r2SCAN+rVV10 run on freestanding polar orthorhombic (Pmn2_1) HfO2 (011) slab with 5 cation layers, indexed on a 3.4 × 5.1 × 3.8 Å cell, 1 HF adsorbed on each face per 43 Å² cell, faces labelled by the as-cut polarization (remark: not checked against measurements; the film left that phase as it relaxed, and what it became depends on the search) finished: average M–OH distance for OH bridging 2 metal centers on the P− side = 2.14 angstrom, mean Bader charge of μ_2-OH on the face at the negative end of the polarization = -0.66 e